Calculated properties

formula	space group	functional	remark	incompressibility [GPa]
Y3SbTe2	P-3m1	DFT (PBEsol)	-	67
SrLaYAg	P4mm, #99	DFT (PBEsol)	-	31
Ba$_{2}$LaTaO$_{6}$	C2/m, #12	DFT (PBEsol)	-	132
Nb$_{6}$IrSn	Pm-3, #200	PET-MAD-S 1.6 (machine-learned potential)	-	151
HfIrCuSn	I-4m2, #119	PET-OMAD-S (machine-learned potential)	doubtful: the cell is unstable against strain in DFT	168
MgV$_{2}$Se$_{4}$	C2/m, #12	DFT (PBEsol)	-	75
RbCs$_{2}$P	Fm-3m, #225	DFT (PBEsol)	-	14
In4AlP5	I-4	PET-OMat-S (machine-learned potential)	-	63